Simulation summary

Compound & Symmetry & Functional & Remark & E$_{form}$ [eV per atom] \\
\hline
Mg$_{3}$N & P6$_{3}$22, hexagonal & DFT (PBE) & doubtful: it includes the strain energy of another functional's geometry & -0.2 \\